Simulation summary

Formula, Symmetry, Case, Method, Result
monoclinic Ti2Sn2MoSe10, C2, -, rev-vdW-DF2, lattice constant a 6.348 Å; lattice constant b 18.63 Å; lattice constant c 5.902 Å; density 5.800 g/cm³; mean distance to the nearest neighbour 2.583 Å; β of the conventional cell 90.53 °
trigonal ordered Sn0.1875Ge0.5625Si0.25, P3m1, "B dopant on a Si site (B_Si) (next to 1 Ge and 3 Sn), dopant: B, 8.33%", PBEsol, lattice constant a 4.043 Å; lattice constant c 26.79 Å; mean distance from the doped site to its 4 nearest neighbours 2.216 Å; change in volume per atom -1.977 %